DFT results

| Formula | Space group | Case | Theory | Average nearest-neighbor distance ⟨d$_{NN}$⟩ [Å] | Smallest first-neighbour distance of iridium [Å] | Maximum first-shell Ir–neighbour separation r$_{max}$ [Å] |
|---|---|---|---|---|---|---|
| IrPt3Si4 | Pm | -3% uniaxial strain along [001], other dimensions held | PBEsol | 2.394 | 2.376 | 2.852 |